Calculated properties

r2SCAN with a full core hole gives an O atom (neighbours Ga at 1.93 Å (which has 6 O), In at 2.16 Å (5 O), In at 2.19 Å (5 O)) in non-crystalline InGaZnO4 (defect-free, quenched sample 4, 1 eV broadening, energy scale calibrated to ZnO's measured peak) (remark: not checked against measurements; a learned potential made the glass) a peak cross-section of the O K-edge absorption (1st of 3 peaks) of 0.71 Mb, a peak cross-section of the O K-edge absorption (2nd of 3 peaks) of 1.01 Mb and a peak cross-section of the O K-edge absorption (3rd of 3 peaks) of 0.94 Mb.